Within r²SCAN+rVV10, MnP<sub>2</sub>S<sub>6</sub> [C2, No. 5] (at 300 kelvin) is found to have a lattice thermal conductivity (a) of 14 W/(m K), a lattice thermal conductivity (b) of 13 W/(m K) and a lattice thermal conductivity (c) of 3.4 W/(m K). Within r²SCAN + SOC, holes in K<sub>2</sub>Pt [Fm-3m, No. 225] (remark: The undoped crystal's own electrons and holes change the coefficient by 10 μV/K or more up to 10¹⁸ per cm³ at 600 K and up to 10²⁰ at 900 K, and the second set's often at heavier doping and lower temperature too. Those values, of which some even have their sign reversed, hang on the gap, and on giving electrons and holes the same relaxation time. HSE06 gives these bands a gap of 1.79 eV; The holes are so heavy that they may hop rather than move in bands, which the calculation assumes) is found to have a highest power factor over relaxation time (300 K) of 8.5 ×10¹⁰ W/(m K² s), a highest power factor over relaxation time (600 K) of 6.6 ×10¹⁰ W/(m K² s) and a highest power factor over relaxation time (900 K) of 5.1 ×10¹⁰ W/(m K² s). Conduction electrons in ordered BaTe<sub>0.5</sub>Se<sub>2.5</sub> [Cm, No. 8] was studied in r²SCAN + SOC (remark: The undoped crystal's own electrons and holes change the coefficient by 10 μV/K or more up to 10¹⁸ per cm³ at 600 K and up to 10¹⁹ at 900 K, and the second set's often at heavier doping and lower temperature too. Those values hang on the gap, and on giving electrons and holes the same relaxation time. r2SCAN usually makes a gap too narrow. HSE06 gives these bands a gap of 0.99 eV), where its Seebeck coefficient at 900 K (doping 1e+18 per cm³) equals -196 μV/K, its Seebeck coefficient at 900 K (doping 1e+19 per cm³) equals -387 μV/K, its Seebeck coefficient at 900 K (doping 1e+20 per cm³) equals -252 μV/K and its Seebeck coefficient at 900 K (doping 1e+21 per cm³) equals -121 μV/K. The Ru 3d core level of YRu4P12 [Im-3] (reference: ruthenium, in space group 194) was studied in DFT (r2SCAN), where its binding energy from the Fermi level equals 279.40 eV, its binding energy shift equals -0.60 eV, its initial state part of the shift equals -1.10 eV and its screening part of the shift equals 0.50 eV. BaSeS2 [P-421m] was studied in r²SCAN and r²SCAN+rVV10 (remark: signs depend on the cell's orientation), where its ions' part of the Pockels coefficient (r63) equals 0.78 pm/V and its ions' part of the Pockels coefficient (r41) equals 0.46 pm/V. Sr<sub>2</sub>PO<sub>3</sub>N [Pnma, No. 62] was studied in DFT (r2SCAN), where its mean electronic permittivity equals 3.34. Li4Ba3As4 [Immm] (at 600 K) was studied in DFT (r2SCAN), where its frequency below which heat is carried (50%) equals 40 cm-1 and its frequency below which heat is carried (90%) equals 100 cm-1. Within HSE06 + SOC, holes in Cd<sub>3</sub>BeTe<sub>4</sub> [I-42m, No. 121] is found to have a Seebeck coefficient at 300 K (doping 1e+18 per cm³) of 442 μV/K, a Seebeck coefficient at 300 K (doping 1e+19 per cm³) of 259 μV/K, a Seebeck coefficient at 300 K (doping 1e+20 per cm³) of 110 μV/K and a Seebeck coefficient at 300 K (doping 1e+21 per cm³) of 30 μV/K. Within DFT (r2SCAN), NdRuSi<sub>2</sub> [P2<sub>1</sub>/m, No. 11] is found to have a phonon-limited resistivity at 300 K of 35.0 μΩ cm. Conduction electrons in Ba<sub>2</sub>Cu<sub>2</sub>O<sub>3</sub> [C2/m, No. 12] was studied in r²SCAN + SOC, where its Seebeck coefficient at 900 K (doping 1e+18 per cm³) equals -725 μV/K, its Seebeck coefficient at 900 K (doping 1e+19 per cm³) equals -527 μV/K, its Seebeck coefficient at 900 K (doping 1e+20 per cm³) equals -335 μV/K and its Seebeck coefficient at 900 K (doping 1e+21 per cm³) equals -174 μV/K. Within r²SCAN + SOC, conduction electrons in β-Sr<sub>2</sub>SiO<sub>4</sub> [P2<sub>1</sub>/c, No. 14] is found to have a Seebeck coefficient at 600 K (doping 1e+18 per cm³) of -479 μV/K, a Seebeck coefficient at 600 K (doping 1e+19 per cm³) of -284 μV/K and a Seebeck coefficient at 600 K (doping 1e+20 per cm³) of -114 μV/K. Within DFT (r2SCAN), LiUNbO<sub>6</sub> [P2<sub>1</sub>/c, No. 14] (at 300 kelvin) is found to have a frequency below which heat is carried (50%) of 57 cm-1 and a frequency below which heat is carried (90%) of 271 cm-1.